First-principles data

Sn2As2Te5 (space group P-3m1, No. 164), Bi substituting for Te (BiTe) (next to 3 As), 1 out of 20; rVV10 (remark: doubtful); substitution energy: -0.09 eV
Sc4GeTe4 (space group C2/m, No. 12), Bi substituting for Te (BiTe) (4-fold site), 1 out of 24; PET-OMAD-S (machine-learned potential); substitution energy: 1.87 eV
intermetallic Rh2NiGa3 (space group P4/mmm, No. 123), Zn substituting for Ga (ZnGa) (14-fold site), 1 out of 12; OFR2 (remark: doubtful: it includes the strain energy of another functional's geometry); substitution energy: 0.02 eV
lithium strontium ruthenium oxide (LiSr3Ru2O9) (space group P-3, No. 147), Ca substituting for Sr (CaSr) (site 1 of 2), 1 out of 9; PET-MAD-S 1.6 (machine-learned potential) (remark: doubtful: the cell's symmetry or starting geometry may have kept it from a lower structure); substitution energy: 0.55 eV